Computed values

gaseous SeOCl, name: chlorooxoselenium; binary-encounter-Bethe (BEB) theory on G0W0 levels//ωB97X-D3(BJ) (remark: this method missed its lab check); total electron-impact ionization cross section at the peak 8.59 Å²
gas-phase ligand exchange via proton transfer NbI$_{5}$ + CH$_{3}$CH(CH$_{3}$)OH → Nb(CH$_{3}$CH(CH$_{3}$)O)I4 + HI; ωB97X-D3(BJ); activation entropy at 298 K and 1 bar relative to the separated reactants on the singlet surface -184.0 J/(mol K); ΔZPE‡ (singlet, relative to separated reactants) -13.3 kJ/mol
non-crystalline In-Ga oxide of metal composition In:Ga = 2:1, O atom (bonded to 3 In and 1 Ga; 3.06 Å from the defect) at an O vacancy holding one H (charge -1; as H on metal; the missing O was bonded to 2 In and 2 Ga; nearest metals In at 1.6 Å, In at 2.0 Å, Ga at 2.2 Å, Ga at 3.0 Å and Ga at 3.3 Å); LAK on r2SCAN geometries (remark: such values missed their lab check; a learned potential made the glass; it may ionize in a larger cell; metals trap two of the electrons, and in HSE06 such forms are almost never as stable as charge +1; includes a lasting rearrangement of the glass); C_Q (e²qQ/h) of ¹⁷O 2.86 MHz
gas-phase dissociative electron attachment e⁻ + Ti(OMe)3(OSiMe3) → Ti(OMe)2(OSiMe3) + OCH3⁻; r2SCAN-D4//ωB97X-D3(BJ) (remark: not checked against measurements); minimum energy thermochemically required for the reaction at 0 K 2.72 eV